DFT results

PBE run on B2 NiSi in Pm-3m finished: N(E) within ~0.2 eV of E_F = 0.280 states/eV per atom, Fermi velocity averaged over the Fermi surface = 7.007 10⁵ m/s
PBE run on bcc Ti, under 6 GPa finished: a-axis length = 3.194 Å, density = 4.877 g/cm³, average distance from each atom to its closest neighbor = 2.766 Å, minimum first-shell coordination distance d_min of Ti = 2.766 Å, longest Ti–neighbour distance in the first coordination sphere = 2.766 Å, relative volume change = -5.022 %; vs lab value: Ti (β, bcc, Im-3m) at ambient pressure: a = 3.32 Å (above 880 C), density 4.4 g/cm³ (high-temperature phase)
PET-OMat-S (machine-learned potential) run on SiO2 in Cc, no. 9, +2.4% shear, axes [100] and [010] finished: E_strained − E_unstrained = 0.798 meV atom⁻¹, shear stress τ = 0.602 GPa
SevenNet-l3i5 (machine-learned potential) run on MgCdSn2O6 in R3 finished: Hill-averaged shear modulus G_H = 54.86 GPa, modulus of elasticity (Hill average) = 144.5 GPa, C11 = 250.4 GPa, C12 = 121.2 GPa, C13 = 75.26 GPa, C33 = 176.4 GPa
MACE-MPA-0+D3(BJ) (machine-learned potential) run on GeHfO4 in P312 (remark: doubtful: it relaxed to a cell whose proportions differ from the given one's by over 8%) finished: lowest optical phonon frequency at Γ (imaginary shown as negative) = -103.4 cm⁻¹
PBEsol run on YSn2Pb in P4/mmm, no. 123 (remark: doubtful) finished: Fermi velocity averaged over the Fermi surface = 6.126 10⁵ m/s
r²SCAN+rVV10 run on EuAl2Si2 in P-3m1, no. 164 finished: max. atomic spin moment m_s = 6.445 μB
PET-OMat-S (machine-learned potential) run on Mg2Pb3Se5 in I4/mmm, -0.8% uniaxial strain along [100] finished: E_strained − E_unstrained = 0.284 meV atom⁻¹, tension-positive uniaxial stress = -0.428 GPa
PBEsol run on Ru3Fe2AlO9 in Cmmm, no. 65 (remark: not the ground state; doubtful) finished: N(E) within ~0.4 eV of E_F = 0.811 states/eV per atom, spin polarization around the Fermi energy = -15.74 %, max. atomic spin moment m_s = 3.255 μB
MACE-MPA-0 (machine-learned potential) run on BaSr2Zr3O9 in Cmmm, no. 65 finished: lowest optical phonon frequency at Γ (imaginary shown as negative) = -107.0 cm⁻¹
PBEsol run on ScInN2 in C2/m, no. 12 finished: formation energy per atom = -0.9 eV per atom
PBE0 run on cubic Sc2O3 in Ia-3, no. 206 finished: calculated bandgap = 6.5 eV; vs lab value: band gap 6.0 eV (cubic)